Task: estimate the rVV10 result for TiMoRu3Ir3 in P4mm.
Answer: computed band-gap energy 0.00 eV

Task: estimate the r²SCAN-L result for NaMgAsO4 in I-4.
Answer: mean atomic volume 15.0 Å³ per atom